Relaxed structures from a DFT study of interstitial O near the interface of SiO2 on the polar faces of 4H-SiC (model 3)

They can include metastable forms and reference structures, such as a clean host or a free molecule. Learned potentials proposed many of the starting structures, and made any amorphous part.

A periodic cell (C91H8O63Si119, charge +2), relaxed in r2SCAN:
281
Lattice="11.0972 0 0 -0.4268 11.089 0 -0.2774 0.1456 26.3739" pbc="T T T"
C 4.127 4.508 0.588
C 3.276 7.498 0.571
C 0.036 0.055 0.73
C 8.03 0.794 0.656
C 5.031 1.536 0.677
C 1.968 2.173 0.715
C 10.133 3.014 0.709
C 7.137 3.771 0.659
C 1.161 5.222 0.723
C 6.312 6.716 0.74
C 5.509 9.654 0.659
C 9.3 5.971 0.773
C 0.334 8.178 0.767
C 8.508 8.987 0.794
C 2.421 10.43 0.808
Si 3.725 2.771 1.217
Si 2.87 5.751 1.25
Si 9.759 1.269 1.26
Si 6.74 2.039 1.29
Si 0.716 3.51 1.325
Si 8.844 4.25 1.303
Si 5.851 4.991 1.286
Si -0.108 6.461 1.349
Si 8.025 7.21 1.322
Si 5.012 7.951 1.282
Si 4.199 10.896 1.268
Si 2.023 8.659 1.358
Si 10.22 9.448 1.389
Si 7.17 10.194 1.352
Si 1.602 0.546 1.613
C 3.725 2.765 3.146
C 9.733 1.278 3.185
C 6.73 2.026 3.183
C 0.754 3.499 3.211
C 8.86 4.239 3.199
C 5.863 4.985 3.178
C 2.889 5.737 3.163
C -0.092 6.462 3.232
C 8.02 7.219 3.211
C 5.013 7.946 3.182
C 2.043 8.675 3.241
C 7.169 10.166 3.225
C 4.173 10.894 3.183
C 10.18 9.428 3.265
C 1.617 0.547 3.397
Si 6.304 0.304 3.835
Si 8.438 2.514 3.825
Si 5.441 3.263 3.806
Si 2.464 4.009 3.817
Si 10.564 4.742 3.848
Si 7.577 5.48 3.824
Si 4.588 6.222 3.818
Si 6.724 8.437 3.836
Si 3.748 9.175 3.847
Si 3.35 1.054 3.871
Si 0.308 1.798 3.898
Si 1.613 6.949 3.858
Si 9.725 7.699 3.865
Si 0.767 9.889 3.936
Si 8.878 10.656 3.861
C 6.308 0.296 5.729
C 8.443 2.513 5.724
C 5.448 3.258 5.707
C 2.468 4.002 5.721
C 10.579 4.74 5.74
C 7.584 5.477 5.721
C 4.593 6.219 5.716
C 1.617 6.954 5.749
C 6.728 8.429 5.731
C 3.746 9.176 5.743
C 3.336 1.048 5.758
C 0.326 1.79 5.775
C 9.726 7.695 5.755
C 0.767 9.903 5.806
C 8.875 10.649 5.753
Si 6.73 2.022 6.344
Si 5.873 4.984 6.342
Si 1.621 0.554 6.397
Si 9.719 1.285 6.38
Si 3.75 2.773 6.363
Si 0.765 3.515 6.379
Si 8.87 4.244 6.35
Si 2.897 5.722 6.366
Si -0.087 6.466 6.381
Si 8.015 7.201 6.361
Si 5.021 7.937 6.363
Si 2.051 8.67 6.402
Si 10.151 9.414 6.404
Si 7.163 10.15 6.364
Si 4.18 10.896 6.376
C 6.727 2.022 8.227
C 3.742 2.773 8.246
C 8.876 4.249 8.232
C 5.869 4.987 8.229
C 8.021 7.204 8.245
C 1.616 0.555 8.287
C 9.723 1.28 8.256
C 0.768 3.514 8.267
C 2.889 5.726 8.255
C -0.085 6.475 8.271
C 5.016 7.935 8.25
C 2.043 8.676 8.289
C 10.152 9.417 8.291
C 7.164 10.142 8.252
C 4.172 10.895 8.259
Si 7.163 3.752 8.839
Si -0.092 0.051 8.921
Si 8.013 0.783 8.866
Si 5.016 1.536 8.878
Si 2.049 2.282 8.916
Si 10.153 3.006 8.876
Si 4.159 4.489 8.885
Si 1.19 5.239 8.911
Si 9.308 5.977 8.883
Si 6.316 6.714 8.864
Si 3.316 7.437 8.92
Si 0.34 8.194 8.943
Si 8.452 8.917 8.917
Si 5.454 9.656 8.884
Si 2.47 10.4 8.915
C 8.005 0.776 10.741
C 7.161 3.76 10.705
C 6.321 6.721 10.739
C 5.008 1.54 10.767
C 2.049 2.288 10.821
C 10.149 2.997 10.758
C 4.146 4.493 10.775
C 1.181 5.243 10.806
C 9.321 5.98 10.771
C 3.303 7.434 10.827
C 8.464 8.909 10.827
C 5.45 9.651 10.766
C 2.468 10.406 10.806
C -0.521 11.143 10.82
C 0.345 8.208 10.859
Si 6.727 2.037 11.321
Si 8.87 4.253 11.336
Si 5.868 4.998 11.307
Si 1.619 0.558 11.439
Si 9.692 1.276 11.401
Si 0.742 3.522 11.416
Si 8.024 7.169 11.432
Si 5.024 7.924 11.397
Si 7.157 10.142 11.394
Si 4.179 10.895 11.401
Si 3.761 2.785 11.472
Si 2.872 5.708 11.483
Si -0.083 6.481 11.468
Si 2.056 8.7 11.499
Si 10.158 9.435 11.517
C 5.845 5.01 13.119
C 6.754 2.026 13.153
C 8.888 4.234 13.175
C 1.629 0.586 13.317
C 9.672 1.256 13.303
C 0.714 3.521 13.289
C 5.031 7.888 13.266
C 7.149 10.112 13.264
C 4.206 10.89 13.278
C 3.8 2.787 13.443
C 2.863 5.682 13.441
C -0.06 6.486 13.374
C 8.034 7.115 13.351
C 2.09 8.724 13.429
C 10.169 9.453 13.475
Si 6.333 0.336 13.807
Si 0.274 1.789 13.837
Si 8.423 2.543 13.796
Si 3.374 1.027 13.93
Si 5.629 3.335 13.889
Si 10.517 4.766 13.91
Si 7.516 5.306 13.869
Si 4.622 6.155 13.884
Si 6.74 8.357 13.853
Si 1.645 7.002 14.047
Si 9.723 7.682 14.021
Si 3.86 9.169 13.977
Si 8.793 10.643 14.003
Si 2.388 3.922 14.055
Si 0.82 9.994 14.079
C 7.025 3.896 15.297
O 6.431 0.516 15.419
O 0.089 1.864 15.44
O 8.043 2.941 15.385
O 3.428 0.849 15.547
O 10.232 4.875 15.524
O 4.851 5.933 15.49
H 9.697 7.65 15.501
O 6.7 8.236 15.472
O 4.229 9.145 15.601
O 8.464 10.692 15.625
O 2.045 3.632 15.675
O 1.734 7.201 15.678
O 1.025 10.247 15.715
H 6.732 4.201 16.294
Si 0.999 2.644 16.526
Si 5.551 8.743 16.508
Si 7.121 11.095 16.48
Si 2.406 0.17 16.61
Si 10.493 4.882 17.122
Si 4.678 6.056 17.096
Si 1.83 6.764 17.241
O 1.697 1.447 17.336
O 6.322 9.926 17.293
O 7.931 1.151 17.516
O -0.019 3.422 17.505
O 0.569 5.87 17.532
O 3.141 5.873 17.477
O 5.185 7.539 17.517
O 5.468 4.882 17.844
O 2.73 10.535 17.824
O 9.296 5.489 18.031
O 1.811 7.87 18.413
Si 7.593 1.667 18.983
O 7.008 3.172 18.985
Si 5.709 4.096 19.239
O 10.497 7.642 19.431
Si 2.578 10.528 19.442
Si 9.613 6.264 19.454
O 6.526 0.681 19.72
O 4.453 3.169 19.661
Si 0.894 8.224 19.72
O 8.983 1.652 19.812
O 1.147 9.834 19.842
O 3.827 9.608 19.932
O 8.168 6.675 20.024
O 3.063 0.931 20.082
O 5.988 5.199 20.384
O 10.406 5.157 20.357
O 5.867 7.862 20.511
Si 3.843 2.167 20.79
Si 6.765 6.553 20.802
Si 4.773 8.927 21.051
O 1.353 7.619 21.165
Si 6.276 0.591 21.33
Si 9.038 1.713 21.415
O 5.023 1.535 21.707
O 2.912 3.03 21.786
Si 10.346 4.499 21.83
O 5.576 10.147 21.778
O 9.382 3.207 21.885
O 10.136 0.686 22.007
O 7.605 1.216 22.021
O 2.786 5.69 22.097
O 3.812 8.118 22.063
Si 2.462 7.268 22.287
O 7.106 6.416 22.388
O 0.681 4.134 22.458
Si 2.282 4.247 22.627
O 9.657 5.596 22.779
O 8.735 9.644 23.244
Si 8.265 6.017 23.426
Si 9.502 11.06 23.425
O 2.009 7.591 23.858
O -0.122 11.002 24.103
O 2.694 4.198 24.219
O 8.672 7.288 24.328
Si 8.057 8.748 24.406
O 9.054 0.828 24.479
O 7.781 4.928 24.498
O 6.451 8.626 24.52
O 5.282 4.13 24.598
O 7.163 2.441 24.653
O 3.951 9.13 24.682
O 5.961 11.118 24.656
O 4.096 6.417 24.754
Si 3.173 7.736 25.021
Si 3.921 4.831 25.083
Si 7.602 0.999 25.167
Si 6.767 3.888 25.17
Si 5.384 9.687 25.167
Si 0.805 0.389 25.542
O 1.388 1.961 25.703
O 8.542 9.45 25.781
O 1.769 10.595 25.784
H 4.763 1.663 25.952
H 9.888 3.184 25.984
H 0.832 5.358 25.997
H 6.053 6.861 26.018
H 0.051 8.332 26.042
H 9.054 6.133 26.057

A periodic cell (C91H8O63Si119, charge +2), relaxed in r2SCAN:
281
Lattice="11.0972 0 0 -0.4268 11.089 0 -0.2774 0.1456 26.3739" pbc="T T T"
C 4.128 4.503 0.593
C 3.277 7.491 0.578
C 0.042 0.059 0.733
C 8.034 0.795 0.657
C 5.032 1.532 0.684
C 1.963 2.191 0.736
C 10.132 3.019 0.713
C 7.138 3.771 0.663
C 1.158 5.228 0.73
C 6.315 6.715 0.745
C 5.511 9.652 0.661
C 9.301 5.973 0.781
C 0.336 8.179 0.776
C 8.512 8.991 0.807
C 2.419 10.416 0.828
Si 3.719 2.759 1.213
Si 2.87 5.746 1.246
Si 9.775 1.269 1.25
Si 6.741 2.034 1.288
Si 0.729 3.504 1.313
Si 8.851 4.248 1.3
Si 5.853 4.987 1.284
Si -0.101 6.462 1.347
Si 8.032 7.211 1.321
Si 5.015 7.948 1.28
Si 7.175 10.191 1.35
Si 4.192 10.89 1.261
Si 2.032 8.663 1.355
Si 10.232 9.453 1.384
Si 1.628 0.551 1.602
C 9.733 1.282 3.186
C 6.73 2.028 3.186
C 3.726 2.767 3.152
C 0.75 3.504 3.216
C 8.858 4.242 3.203
C 5.863 4.986 3.183
C 2.888 5.735 3.167
C -0.093 6.465 3.239
C 8.02 7.222 3.216
C 5.013 7.946 3.186
C 2.043 8.67 3.249
C 7.168 10.169 3.229
C 4.172 10.894 3.186
C 10.18 9.431 3.27
C 1.618 0.549 3.397
Si 6.303 0.304 3.825
Si 8.442 2.514 3.813
Si 5.44 3.261 3.797
Si 2.462 4.006 3.806
Si 10.568 4.741 3.838
Si 7.58 5.48 3.814
Si 4.587 6.22 3.81
Si 6.727 8.437 3.826
Si 3.747 9.174 3.839
Si 8.883 10.659 3.849
Si 3.349 1.054 3.863
Si 0.314 1.799 3.883
Si 1.615 6.948 3.851
Si 9.729 7.701 3.856
Si 0.772 9.891 3.921
C 6.304 0.301 5.729
C 8.44 2.517 5.725
C 5.446 3.261 5.71
C 2.466 4.004 5.725
C 10.575 4.744 5.745
C 7.581 5.48 5.725
C 4.591 6.22 5.721
C 6.726 8.432 5.732
C 3.745 9.177 5.747
C 3.335 1.051 5.761
C 0.325 1.793 5.774
C 1.617 6.954 5.756
C 9.724 7.698 5.759
C 0.768 9.905 5.803
C 8.874 10.653 5.753
Si 6.727 2.028 6.327
Si 3.746 2.779 6.35
Si 8.867 4.247 6.333
Si 5.87 4.987 6.326
Si 8.012 7.204 6.346
Si 5.019 7.939 6.35
Si 7.159 10.155 6.342
Si 1.617 0.557 6.378
Si 9.717 1.29 6.361
Si 0.76 3.519 6.363
Si 2.893 5.723 6.356
Si -0.09 6.468 6.366
Si 2.047 8.673 6.387
Si 10.151 9.42 6.382
Si 4.176 10.898 6.361
C 6.724 2.025 8.228
C 8.873 4.252 8.235
C 5.868 4.987 8.233
C 7.158 10.148 8.242
C 1.613 0.558 8.284
C 9.721 1.287 8.255
C 3.739 2.778 8.252
C 0.763 3.519 8.27
C 2.891 5.725 8.266
C -0.084 6.477 8.273
C 8.018 7.206 8.252
C 5.015 7.934 8.256
C 2.041 8.678 8.29
C 10.155 9.424 8.284
C 4.168 10.894 8.257
Si 8.01 0.786 8.837
Si 7.159 3.756 8.815
Si 6.307 6.711 8.848
Si 10.999 0.061 8.898
Si 5.007 1.536 8.852
Si 2.039 2.285 8.894
Si 10.149 3.012 8.855
Si 4.162 4.495 8.876
Si 1.188 5.243 8.898
Si 9.309 5.979 8.857
Si 3.309 7.442 8.906
Si 0.335 8.2 8.923
Si 8.451 8.934 8.876
Si 5.448 9.659 8.864
Si 2.462 10.405 8.897
C 8.003 0.777 10.726
C 7.164 3.755 10.707
C -0.103 0.068 10.82
C 4.997 1.534 10.754
C 2.035 2.293 10.814
C 10.146 3.004 10.766
C 4.158 4.494 10.809
C 1.184 5.247 10.814
C 9.323 5.984 10.77
C 6.319 6.708 10.757
C 3.3 7.435 10.83
C 8.466 8.942 10.797
C 5.446 9.647 10.764
C 2.457 10.409 10.804
C 0.339 8.213 10.859
Si 6.72 2.016 11.262
Si 8.877 4.25 11.286
Si 5.884 4.974 11.303
Si 8.039 7.215 11.328
Si 1.611 0.562 11.422
Si 9.683 1.281 11.379
Si 3.741 2.768 11.431
Si 0.745 3.527 11.406
Si 5.016 7.921 11.383
Si 7.151 10.148 11.364
Si 4.17 10.886 11.377
Si 2.875 5.714 11.479
Si -0.071 6.486 11.458
Si 2.052 8.702 11.482
Si 10.163 9.449 11.491
C 6.722 2.005 13.101
C 8.869 4.263 13.218
C 5.902 4.958 13.243
C 1.605 0.594 13.313
C 9.636 1.291 13.317
C 0.698 3.533 13.293
C 8.057 7.221 13.27
C 5.029 7.874 13.266
C 7.143 10.125 13.252
C 4.191 10.883 13.27
C 3.753 2.769 13.41
C -0.057 6.496 13.391
C 2.083 8.729 13.424
Si 7.601 5.506 13.509
C 2.875 5.68 13.452
C 10.166 9.481 13.466
Si 8.35 2.559 13.723
Si 6.316 0.311 13.78
Si 0.259 1.804 13.842
Si 5.521 3.207 13.821
Si 6.721 8.391 13.83
Si 3.346 1.007 13.915
Si 10.537 4.781 13.934
Si 4.621 6.156 13.923
Si 2.373 3.925 14.05
Si 9.752 7.722 14.002
Si 3.85 9.162 13.967
Si 8.784 10.656 13.995
Si 1.662 7.012 14.054
Si 0.817 10.003 14.071
O 6.446 0.549 15.399
O 0.068 1.881 15.447
O 7.74 2.955 15.401
O 6.711 8.222 15.448
O 3.427 0.853 15.537
C 6.489 3.115 15.529
O 10.175 4.828 15.537
O 4.874 5.889 15.516
H 9.64 7.663 15.477
O 4.243 9.139 15.589
O 8.459 10.692 15.621
O 2.048 3.625 15.671
O 1.79 7.221 15.681
O 1.025 10.252 15.709
Si 1 2.645 16.531
Si 5.557 8.721 16.492
Si 7.12 11.082 16.478
Si 2.411 0.166 16.609
H 6.171 3.298 16.555
Si 10.494 4.885 17.135
Si 4.69 6.037 17.122
Si 1.853 6.771 17.246
O 1.698 1.443 17.329
O 6.317 9.916 17.27
O 7.9 1.167 17.494
O -0.004 3.43 17.518
O 0.573 5.886 17.467
O 3.153 5.86 17.493
O 5.204 7.525 17.509
O 5.495 4.857 17.844
O 2.741 10.533 17.815
O 9.305 5.494 18.041
O 1.827 7.858 18.427
Si 7.596 1.647 18.996
O 7.015 3.157 18.974
Si 5.724 4.09 19.265
O 10.509 7.644 19.419
Si 2.588 10.527 19.44
Si 9.621 6.271 19.473
O 6.52 0.665 19.71
O 4.465 3.165 19.66
Si 0.903 8.224 19.734
O 8.993 1.616 19.797
O 1.154 9.835 19.825
O 3.837 9.608 19.924
O 8.172 6.682 20.026
O 3.067 0.937 20.061
O 6.006 5.201 20.387
O 10.424 5.161 20.354
O 5.867 7.857 20.5
Si 3.839 2.166 20.794
Si 6.775 6.561 20.82
Si 4.774 8.92 21.055
O 1.351 7.627 21.175
Si 6.276 0.583 21.331
Si 9.052 1.695 21.411
O 5.02 1.524 21.697
O 2.909 3.035 21.774
O 9.391 3.2 21.842
Si 10.351 4.494 21.831
O 5.583 10.139 21.771
O 10.135 0.666 22.003
O 7.603 1.227 21.994
O 2.773 5.688 22.089
O 3.808 8.111 22.05
Si 2.458 7.265 22.306
O 7.109 6.42 22.396
O 0.682 4.126 22.458
Si 2.283 4.245 22.639
O 9.647 5.591 22.761
O 8.743 9.639 23.247
Si 8.268 6.014 23.442
Si 9.511 11.056 23.441
O 2.008 7.595 23.863
O -0.116 11.014 24.104
O 2.705 4.191 24.216
O 8.682 7.287 24.327
Si 8.064 8.748 24.417
O 9.041 0.837 24.459
O 7.789 4.911 24.491
O 6.458 8.619 24.516
O 5.288 4.144 24.594
O 7.145 2.433 24.651
O 4.082 6.414 24.747
O 3.962 9.118 24.674
O 5.966 11.107 24.65
Si 3.171 7.738 25.041
Si 3.924 4.831 25.097
Si 7.599 0.995 25.174
Si 6.766 3.883 25.18
Si 5.389 9.679 25.175
Si 0.832 0.395 25.548
O 1.371 1.97 25.692
O 8.543 9.456 25.784
O 1.754 10.55 25.779
H 4.762 1.66 25.958
H 9.888 3.189 25.987
H 0.827 5.369 26.004
H 6.055 6.86 26.024
H 9.061 6.134 26.066
H 0.059 8.335 26.052

A periodic cell (C91H8O63Si119, charge +2), relaxed in r2SCAN:
281
Lattice="11.0972 0 0 -0.4268 11.089 0 -0.2774 0.1456 26.3739" pbc="T T T"
C 4.123 4.504 0.592
C 3.272 7.492 0.581
C 0.038 0.06 0.739
C 8.03 0.795 0.662
C 5.029 1.533 0.687
C 1.958 2.191 0.74
C 10.128 3.019 0.716
C 7.135 3.771 0.665
C 1.153 5.228 0.732
C 6.31 6.716 0.749
C 5.507 9.652 0.665
C 9.296 5.974 0.782
C 0.332 8.18 0.779
C 8.507 8.99 0.809
C 2.416 10.417 0.835
Si 3.715 2.76 1.214
Si 2.865 5.746 1.247
Si 9.771 1.27 1.255
Si 6.737 2.035 1.29
Si 0.725 3.505 1.317
Si 8.847 4.249 1.302
Si 5.848 4.988 1.286
Si -0.106 6.463 1.349
Si 8.027 7.211 1.325
Si 5.01 7.948 1.284
Si 4.189 10.891 1.265
Si 2.028 8.664 1.359
Si 10.227 9.453 1.387
Si 7.171 10.191 1.353
Si 1.624 0.552 1.607
C 9.727 1.283 3.19
C 6.725 2.029 3.189
C 3.721 2.768 3.154
C 0.745 3.505 3.219
C 8.852 4.243 3.206
C 5.857 4.987 3.185
C 2.883 5.735 3.169
C -0.099 6.465 3.241
C 8.014 7.222 3.22
C 5.008 7.947 3.19
C 7.163 10.17 3.232
C 4.168 10.895 3.19
C 2.039 8.671 3.252
C 10.174 9.431 3.273
C 1.613 0.551 3.402
Si 6.299 0.306 3.83
Si 8.437 2.515 3.817
Si 5.435 3.262 3.8
Si 2.457 4.006 3.809
Si 10.562 4.742 3.84
Si 7.574 5.481 3.817
Si 4.582 6.221 3.813
Si 6.722 8.438 3.83
Si 3.742 9.175 3.843
Si 3.344 1.055 3.866
Si 0.308 1.799 3.887
Si 1.61 6.949 3.853
Si 9.724 7.701 3.858
Si 0.767 9.891 3.923
Si 8.877 10.66 3.852
C 6.299 0.303 5.735
C 8.434 2.518 5.73
C 5.44 3.263 5.714
C 2.461 4.004 5.728
C 10.568 4.745 5.747
C 7.575 5.481 5.728
C 4.586 6.222 5.724
C 6.721 8.434 5.738
C 3.33 1.052 5.764
C 0.317 1.793 5.778
C 1.611 6.954 5.758
C 9.717 7.698 5.76
C 3.74 9.18 5.751
C 0.762 9.905 5.804
C 8.868 10.654 5.756
Si 6.721 2.03 6.332
Si 8.859 4.249 6.336
Si 5.864 4.988 6.331
Si 8.006 7.205 6.349
Si 7.154 10.158 6.348
Si 1.612 0.556 6.377
Si 9.71 1.291 6.365
Si 3.741 2.779 6.355
Si 0.753 3.52 6.363
Si 2.887 5.725 6.358
Si -0.097 6.469 6.367
Si 5.013 7.942 6.354
Si 2.041 8.675 6.389
Si 10.144 9.419 6.382
Si 4.171 10.901 6.367
C 6.717 2.029 8.235
C 8.863 4.253 8.24
C 5.862 4.988 8.239
C 1.607 0.556 8.28
C 9.711 1.287 8.262
C 3.733 2.778 8.259
C 0.754 3.521 8.267
C 2.884 5.728 8.266
C -0.091 6.478 8.275
C 8.011 7.208 8.257
C 5.009 7.938 8.259
C 2.036 8.68 8.292
C 10.148 9.422 8.282
C 7.152 10.153 8.251
C 4.164 10.899 8.265
Si 7.15 3.757 8.826
Si 10.996 0.057 8.891
Si 7.997 0.793 8.85
Si 5.007 1.54 8.867
Si 2.029 2.284 8.888
Si 10.141 3.015 8.855
Si 4.154 4.498 8.878
Si 1.182 5.244 8.896
Si 9.302 5.979 8.86
Si 6.299 6.713 8.852
Si 3.304 7.444 8.908
Si 0.331 8.201 8.923
Si 8.444 8.935 8.879
Si 5.442 9.662 8.87
Si 2.459 10.406 8.901
C 7.986 0.79 10.748
C 7.154 3.76 10.726
C -0.104 0.059 10.805
C 4.997 1.542 10.779
C 2.017 2.289 10.795
C 10.135 3.005 10.767
C 4.145 4.496 10.803
C 1.177 5.248 10.809
C 9.316 5.983 10.78
C 6.309 6.711 10.757
C 3.295 7.438 10.831
C 8.458 8.943 10.801
C 5.441 9.653 10.768
C 2.458 10.411 10.811
C 0.337 8.213 10.857
Si 6.71 2.036 11.316
Si 8.868 4.25 11.293
Si 5.866 4.982 11.314
Si 8.027 7.215 11.333
Si 1.604 0.56 11.415
Si 9.688 1.269 11.356
Si 3.714 2.771 11.423
Si 0.737 3.528 11.395
Si 5.01 7.928 11.384
Si 7.143 10.153 11.373
Si 4.171 10.89 11.394
Si 2.867 5.716 11.477
Si -0.073 6.488 11.454
Si 2.051 8.702 11.489
Si 10.159 9.444 11.486
C 6.705 2.047 13.208
C 5.872 4.964 13.238
C 1.596 0.587 13.307
C 9.66 1.257 13.273
C 3.702 2.766 13.345
C 0.684 3.534 13.28
C 8.861 4.261 13.26
C 8.047 7.21 13.27
C 5.023 7.89 13.262
C 7.137 10.133 13.258
C 4.194 10.892 13.29
C 2.865 5.682 13.449
C -0.058 6.502 13.38
C 2.085 8.728 13.437
Si 7.564 5.499 13.52
C 10.166 9.469 13.458
Si 8.406 2.51 13.679
Si 6.315 0.321 13.826
Si 0.26 1.799 13.823
Si 6.718 8.394 13.827
Si 3.333 1.018 13.903
Si 5.422 3.247 13.886
Si 10.552 4.796 13.932
Si 4.612 6.176 13.912
Si 2.359 3.919 14.031
Si 9.744 7.714 13.996
Si 3.854 9.168 13.985
Si 8.79 10.637 13.984
Si 1.658 7.008 14.062
Si 0.814 9.998 14.07
O 6.491 0.546 15.435
O 0.023 1.894 15.426
H 5.497 3.259 15.36
O 6.731 8.232 15.444
O 3.408 0.869 15.525
O 10.255 4.883 15.547
O 4.868 5.973 15.501
H 9.639 7.658 15.471
C 8.172 2.968 15.611
O 4.262 9.132 15.608
O 8.495 10.683 15.615
O 2.026 3.611 15.654
O 1.765 7.184 15.696
O 1.022 10.249 15.706
O 7.849 3.661 16.431
Si 0.975 2.638 16.515
Si 5.584 8.707 16.505
Si 7.157 11.05 16.489
Si 2.407 0.17 16.6
Si 4.747 6.027 17.111
Si 10.55 4.911 17.155
O 1.661 1.432 17.312
Si 1.9 6.762 17.266
O 6.356 9.894 17.29
O 7.971 1.136 17.502
O -0.047 3.41 17.499
O 3.214 5.876 17.511
O 5.271 7.508 17.528
O 0.673 5.819 17.562
O 5.555 4.82 17.778
O 2.753 10.552 17.804
O 9.351 5.551 18.022
O 1.852 7.878 18.42
Si 7.634 1.621 19.004
O 7.063 3.131 19.003
Si 5.763 4.075 19.21
O 10.531 7.674 19.411
Si 2.612 10.543 19.431
Si 9.64 6.306 19.471
O 4.495 3.166 19.621
O 6.558 0.634 19.703
Si 0.929 8.243 19.728
O 9.034 1.587 19.8
O 1.179 9.853 19.823
O 3.86 9.623 19.915
O 3.088 0.953 20.047
O 8.189 6.715 20.014
O 6.028 5.21 20.318
O 10.427 5.186 20.351
O 5.875 7.86 20.511
Si 3.869 2.184 20.767
Si 6.786 6.558 20.797
Si 4.786 8.93 21.054
O 1.364 7.638 21.169
Si 6.298 0.583 21.325
Si 9.077 1.693 21.413
O 5.048 1.538 21.671
O 2.946 3.059 21.748
O 9.413 3.203 21.823
Si 10.367 4.502 21.821
O 5.594 10.146 21.778
O 10.154 0.668 22.021
O 7.623 1.231 21.99
O 2.792 5.705 22.086
O 3.811 8.134 22.052
Si 2.467 7.279 22.304
O 0.705 4.131 22.429
O 7.118 6.379 22.371
Si 2.305 4.256 22.62
O 9.664 5.583 22.771
O 8.733 9.643 23.25
Si 8.273 6 23.432
Si 9.509 11.053 23.452
O 2.009 7.601 23.86
O -0.119 10.999 24.118
O 2.713 4.192 24.202
O 8.67 7.283 24.311
Si 8.056 8.744 24.416
O 9.041 0.839 24.468
O 7.798 4.903 24.49
O 6.449 8.615 24.518
O 5.292 4.154 24.595
O 7.137 2.43 24.655
O 3.956 9.123 24.679
O 5.967 11.105 24.654
O 4.078 6.418 24.75
Si 3.166 7.742 25.043
Si 3.924 4.834 25.094
Si 7.597 0.995 25.179
Si 6.767 3.883 25.181
Si 5.385 9.679 25.178
Si 0.829 0.393 25.555
O 1.366 1.97 25.695
O 8.539 9.447 25.785
O 1.753 10.551 25.786
H 4.759 1.659 25.961
H 9.884 3.189 25.991
H 0.823 5.368 26.006
H 6.05 6.862 26.027
H 9.053 6.136 26.067
H 0.055 8.337 26.055
